First-principles data

Q: What does rev-vdW-DF2 give for subsurface interstitial F under the Al-terminated θ-CuAl2(001) surface (the most weakly bound atom of an adsorbed layer of 9.6 F atoms/nm² (7 per cell), with the others left on the surface, most stable site 2.15 to 5 Å deep) (remark: this method missed its lab check on pure metals; the layer reconstructs the surface, and other reconstructions may be lower)?
A: The energy relative to adsorbed F is 1.18 eV.

Task: estimate the rev-vdW-DF2 result for subsurface interstitial F under the Si-terminated CoSi2(111) surface (the most weakly bound atom of an adsorbed layer of 10.1 F atoms/nm² (5 per cell), with the others left on the surface, most stable site up to 2.58 Å deep) (remark: this method missed its lab check on pure metals; the thin clean slab is slightly more stable with its upper planes slid; a whole plane shifted sideways, so it may depend on the slab's size; metastable, as a structure with a displaced host atom lies lower).
Answer: energy relative to adsorbed F 3.42 eV

Task: estimate the RPBE on rescaled rev-vdW-DF2 geometries result for subsurface F_i in Ru(0001) (6 F* per cell, areal density 10.5 nm⁻², weakest-binding one moved to its minimum-energy site 2.15–4.3 Å under the surface, other F* staying adsorbed) (remark: the same calculation in rev-vdW-DF2 missed its lab check on pure metals).
Answer: energy relative to adsorbed F 5.80 eV

Q: What does RPBE on rescaled rev-vdW-DF2 geometries give for subsurface F_i beneath Al/Sc-terminated Al<sub>3</sub>Sc(111) (weakest-bound of 4 F_ads per cell (4.6 nm⁻²) taken to its lowest-energy F_sub site ≤ 2.15 Å deep, the rest remaining F_ads) (remark: the same calculation in rev-vdW-DF2 missed its lab check on pure metals; metastable, as a structure with another adatom moved lies lower)?
A: The energy relative to adsorbed F is 1.44 eV.

Task: estimate the rev-vdW-DF2 result for subsurface F_i in W(110) (weakest-bound of 3 F_ads per cell (5.3 nm⁻²) taken to its lowest-energy F_sub site ≤ 2.15 Å deep, the rest remaining F_ads) (remark: this method missed its lab check on pure metals).
Answer: energy relative to adsorbed F 5.12 eV